At the transition-state theory on r²SCAN+rVV10 level, the reaction N-H* + MoO2Cl2 → N-MoO2Cl* + HCl at a full inhibitor layer of 2,2,6,6-tetramethyl-3,5-heptanedione (enol) (bound by Hthd + NH2* → C11H19O2* + NH3; 1.7 per nm²), less one molecule per cell, on a-Si3N4 with 4.3 NH2/nm² and 4.3 NH/nm² (lateral cell area 1.16 nm², under 10 Pa of gas) (remark: not checked against measurements; its edge-sharing tetrahedra may be unusually reactive; one patch of a glass that a learned potential made; the reference layer relaxed to a lower form; the slab has a lower form; with estimated vibrations) shows a Arrhenius activation energy of the reaction from the adsorbed state (400 °C) of 1.08 eV, a log10 of the prefactor of the reaction from the adsorbed state in s⁻¹ (400 °C) of 13.2, a log10 of the rate constant of the reaction from the adsorbed state in s⁻¹ (400 °C) of 5.1, a log10 of the reverse rate constant in s⁻¹ (400 °C) of 10.5, a Arrhenius activation energy of desorption of the gaseous product (400 °C) of 0.41 eV and a log10 of the prefactor of desorption of the gaseous product in s⁻¹ (400 °C) of 15.1.

According to transition-state theory on optB88-vdW//r²SCAN+rVV10, the reaction Si(nPr)(OMe)3 → C6H15O3Si* + H* (by C-H scission; Si(nPr)(OMe)3 = trimethoxy(propyl)silane) on clean Pt(111) (lateral cell area 1.07 nm², under 10 Pa of gas) (remark: r2SCAN+rVV10 missed its lab check on sticking probabilities; its electronic state is in doubt; with estimated vibrations) has a Arrhenius activation energy of the reaction from the adsorbed state (250 °C) of 0.83 eV, a log10 of the rate constant of the reaction from the adsorbed state in s⁻¹ (250 °C) of 4.7, a log10 of the reverse rate constant in s⁻¹ (250 °C) of 5.7 and a log10 of the reaction probability per collision (250 °C) of -3.3.

At the transition-state theory on rev-vdW-DF2//r²SCAN+rVV10 level, the reaction Mo(MeCp)(CO)2(NO) → Mo(MeCp)(CO)(NO)* + CO (Mo(MeCp)(CO)2(NO) = dicarbonyl(methylcyclopentadienyl)(nitrosyl)molybdenum) on Si(100) (2×1) reconstructed surface with every dimer atom capped by one H (lateral cell area 1.18 nm², under 10 Pa of gas) (remark: this method missed its lab check on sticking probabilities) shows a Arrhenius activation energy of the reaction from the adsorbed state (250 °C) of 1.47 eV, a log10 of the rate constant of the reaction from the adsorbed state in s⁻¹ (250 °C) of -1.4, a log10 of the reverse rate constant in s⁻¹ (250 °C) of 4.5 and a log10 of the reaction probability per collision (250 °C) of -15.1.

According to transition-state theory on r²SCAN+rVV10, the reaction HfCp(NMe2)3 → C11H22HfN3* + H* (by C-H scission; HfCp(NMe2)3 = (cyclopentadienyl)tris(dimethylamido)hafnium) at a full inhibitor layer of thiophene (bound by thiophene → C4H4S*; 2.5 per nm²), less one molecule per cell, on clean Ru(0001) (lateral cell area 1.57 nm², under 10 Pa of gas) (remark: not checked against measurements; with estimated vibrations) has a Arrhenius activation energy of the reaction from the adsorbed state (250 °C) of 0.36 eV, a log10 of the prefactor of the reaction from the adsorbed state in s⁻¹ (250 °C) of 13.1, a log10 of the rate constant of the reaction from the adsorbed state in s⁻¹ (250 °C) of 9.7, a log10 of the reverse rate constant in s⁻¹ (250 °C) of 10.6 and a log10 of the reaction probability per collision (250 °C) of -1.0.

According to transition-state theory on ωB97M-V//r²SCAN+rVV10, the reaction O-H* + SiMe3(NMe2) → O-SiMe3* + HNMe2 (SiMe3(NMe2) = (dimethylamino)trimethylsilane) on hydroxylated m-HfO2(-111) (2.3 terminal OH/nm², 2.3 bridging OH/nm²) (lateral cell area 1.31 nm², under 10 Pa of gas) (remark: r2SCAN+rVV10 missed its lab check on sticking probabilities; the adsorbed and transition states count from slightly different forms of the surface; the reference surface relaxed to a lower form) has a Arrhenius activation energy of the reaction from the adsorbed state (250 °C) of 0.86 eV and a log10 of the rate constant of the reaction from the adsorbed state in s⁻¹ (250 °C) of 4.4.

According to transition-state theory on optB88-vdW//r²SCAN+rVV10, the reaction O-H* + Hf(NO3)4 → O-Hf(NO3)3* + HNO3 on Cu2O(100) with 5.6 bridging OH per 100 Å² (model for the native oxide on copper) (lateral cell area 1.43 nm², under 10 Pa of gas) (remark: r2SCAN+rVV10 missed its lab check on sticking probabilities) has a Arrhenius activation energy of the reaction from the adsorbed state (250 °C) of 0.38 eV, a log10 of the rate constant of the reaction from the adsorbed state in s⁻¹ (250 °C) of 9.6, a log10 of the reverse rate constant in s⁻¹ (250 °C) of 12.5 and a log10 of the reaction probability per collision (250 °C) of 0.0.

According to transition-state theory on optB88-vdW//r²SCAN+rVV10, the reaction O-H* + HfCl4 → O-HfCl3* + HCl at a full inhibitor layer of ethanol (bound by EtOH + OH* → C2H5O* + H2O; 4.7 per nm²), less one molecule per cell, on amorphous Ta2O5 film surface with an areal OH density of 4.7/nm² (lateral cell area 1.27 nm², under 10 Pa of gas) (remark: not checked against measurements; one patch of a glass that a learned potential made; the slab has a lower form; with estimated vibrations) has a Arrhenius activation energy of the reaction from the adsorbed state (250 °C) of 0.26 eV, a log10 of the rate constant of the reaction from the adsorbed state in s⁻¹ (250 °C) of 10.6, a log10 of the reverse rate constant in s⁻¹ (250 °C) of 8.3 and a log10 of the reaction probability per collision (250 °C) of 0.0.

According to transition-state theory on rev-vdW-DF2//r²SCAN+rVV10, the reaction [C2H5O]* + Mo(CO)6 → [C2H5O]Mo(CO)5* + CO at a full inhibitor layer of ethanol (bound by EtOH → C2H5O* + ½ H2; 5.9 per nm²), less one molecule per cell, on bare Mo(110) (1.54 nm² cell, gas at 10 Pa) (remark: not checked against measurements; a structure isn't fully relaxed; an upper limit; from a constrained structure, not a true saddle; other bonds change too; the reference layer relaxed to a lower form; the true top may be higher; with estimated vibrations) has a Arrhenius activation energy of the reaction from the adsorbed state (250 °C) of 4.14 eV, a log10 of the rate constant of the reaction from the adsorbed state in s⁻¹ (250 °C) of -26.8 and a log10 of the reaction probability per collision (250 °C) of -17.8.

At the transition-state theory on rev-vdW-DF2//r²SCAN+rVV10 level, the reaction O-H* + CoCp2 → O-Co(C5H5)* + CpH (CoCp2 = bis(cyclopentadienyl)cobalt) at a full inhibitor layer of (dimethylamino)trimethylsilane (bound by SiMe3(NMe2) + H* → SiC3H9* + C2H7N; 2.8 per nm²), less one molecule per cell, on amorphous SiO2 film surface with an areal OH density of 4.1/nm² (lateral cell area 1.45 nm², under 10 Pa of gas) (remark: not checked against measurements; one patch of a glass that a learned potential made; the slab has a lower form; with estimated vibrations) shows a Arrhenius activation energy of the reaction from the adsorbed state (250 °C) of 1.54 eV, a log10 of the rate constant of the reaction from the adsorbed state in s⁻¹ (250 °C) of -4.0, a log10 of the reverse rate constant in s⁻¹ (250 °C) of 7.5, a Arrhenius activation energy of desorption of the gaseous product (250 °C) of 0.82 eV, a log10 of the rate constant of desorption of the gaseous product in s⁻¹ (250 °C) of 10.8 and a log10 of the reaction probability per collision (250 °C) of -14.8.

At the transition-state theory on optB88-vdW//r²SCAN+rVV10 level, the reaction [C4H9S]* + Mo(PhEt)2 → [C4H9S]Mo(PhEt)* + PhEt (Mo(PhEt)2 = bis(ethylbenzene)molybdenum) at a full inhibitor layer of butanethiol (bound by BuSH → C4H9S* + ½ H2; 5.6 per nm²), less one molecule per cell, on TiN(100) (clean surface) (lateral cell area 1.78 nm², under 10 Pa of gas) (remark: not checked against measurements; from a constrained structure, not a true saddle; its electronic state is in doubt; the reference layer relaxed to a lower form; with estimated vibrations) shows a Arrhenius activation energy of the reaction from the adsorbed state (250 °C) of 3.46 eV and a log10 of the rate constant of the reaction from the adsorbed state in s⁻¹ (250 °C) of -20.6.

According to transition-state theory on rev-vdW-DF2//r²SCAN+rVV10, the reaction HfCp(OMe)3 → C8H13HfO3* + H* (by C-H scission; HfCp(OMe)3 = (cyclopentadienyl)trimethoxohafnium) on clean Co(0001) (lateral cell area 0.84 nm², under 10 Pa of gas) (remark: this method missed its lab check on sticking probabilities; crowded by its periodic images) has a Arrhenius activation energy of the reaction from the adsorbed state (250 °C) of 0.46 eV, a log10 of the rate constant of the reaction from the adsorbed state in s⁻¹ (250 °C) of 8.6, a log10 of the reverse rate constant in s⁻¹ (250 °C) of 5.5 and a log10 of the reaction probability per collision (250 °C) of 0.0.

According to transition-state theory on rev-vdW-DF2//r²SCAN+rVV10, the reaction Ru(dmbd)(CO)3 → Ru(dmbd)(CO)2* + CO (Ru(dmbd)(CO)3 = tricarbonyl(2,3-dimethylbutadiene)ruthenium) on AlN(0001) with 0.75 ML NH2 + 0.25 ML NH3 on the surface Al atoms (lateral cell area 1.00 nm², under 10 Pa of gas) (remark: this method missed its lab check on sticking probabilities; a lower path may exist; the polar slab has an unscreened field; the saddle may be that of another motion) has a Arrhenius activation energy of the reaction from the adsorbed state (250 °C) of 1.83 eV, a log10 of the rate constant of the reaction from the adsorbed state in s⁻¹ (250 °C) of -3.4, a log10 of the reverse rate constant in s⁻¹ (250 °C) of 7.4 and a log10 of the reaction probability per collision (250 °C) of -17.0.

According to transition-state theory on HSE06-D3(BJ)//r²SCAN+rVV10, the reaction O-H* + Hf(NMe2)4 → O-Hf(NMe2)3* + HNMe2 (Hf(NMe2)4 = tetrakis(dimethylamido)hafnium) at a full inhibitor layer of (dimethylamino)trimethylsilane (bound by SiMe3(NMe2) + H* → SiC3H9* + C2H7N; 2.7 per nm²) on amorphous Al2O3 film surface with an areal OH density of 7.2/nm² (lateral cell area 1.11 nm², under 10 Pa of gas) (remark: not checked against measurements; one patch of a glass that a learned potential made; the slab has a lower form; with estimated vibrations) has a Arrhenius activation energy of the reaction from the adsorbed state (250 °C) of 2.12 eV, a log10 of the rate constant of the reaction from the adsorbed state in s⁻¹ (250 °C) of -10.5, a log10 of the reverse rate constant in s⁻¹ (250 °C) of 8.3 and a log10 of the reaction probability per collision (250 °C) of -22.5.

According to transition-state theory on optB88-vdW//r²SCAN+rVV10, the reaction Hf(MeCp)2Me2 → HfC13H15* + H* + H* + CH3* (in which further bonds part too; Hf(MeCp)2Me2 = dimethylbis(methylcyclopentadienyl)hafnium) on clean W(110) (lateral cell area 1.13 nm², under 10 Pa of gas) (remark: r2SCAN+rVV10 missed its lab check on sticking probabilities; a higher saddle may lie on the way; crowded by its periodic images; other bonds change too; the adsorbed molecule has a nearly broken bond; with estimated vibrations) has a Arrhenius activation energy of the reaction from the adsorbed state (250 °C) of 0.15 eV and a log10 of the rate constant of the reaction from the adsorbed state in s⁻¹ (250 °C) of 12.0.

According to transition-state theory on optB88-vdW//r²SCAN+rVV10, the reaction O-H* + HfCp2Me2 → O-Hf(C5H5)2Me* + CH4 (HfCp2Me2 = bis(cyclopentadienyl)dimethylhafnium) on hydroxylated monoclinic ZrO2 (-111) surface with a bridging OH density of 4.5 nm⁻² (lateral cell area 1.33 nm², under 10 Pa of gas) (remark: r2SCAN+rVV10 missed its lab check on sticking probabilities; includes a rearrangement of the surface) has a Arrhenius activation energy of the reaction from the adsorbed state (250 °C) of 0.36 eV and a log10 of the rate constant of the reaction from the adsorbed state in s⁻¹ (250 °C) of 8.5.

According to transition-state theory on r²SCAN+rVV10, the reaction [C2H3O2]* + AlMe3 → Me* + [C2H3O2]AlMe2* (AlMe3 = trimethylaluminium) at a full inhibitor layer of acetic acid (bound by AcOH → C2H3O2* + ½ H2; 6.7 per nm²) on clean Cu(111) (lateral cell area 1.48 nm², under 10 Pa of gas) (remark: not checked against measurements; from a constrained structure, not a true saddle; the top may be a constrained point on the way into the layer; with estimated vibrations) has a Arrhenius activation energy of the reaction from the adsorbed state (250 °C) of 0.17 eV, a log10 of the prefactor of the reaction from the adsorbed state in s⁻¹ (250 °C) of 11.6, a log10 of the rate constant of the reaction from the adsorbed state in s⁻¹ (250 °C) of 9.9, a log10 of the reverse rate constant in s⁻¹ (250 °C) of -1.8 and a log10 of the forward rate per site in s⁻¹, ignoring the reverse reaction (250 °C) of 1.1.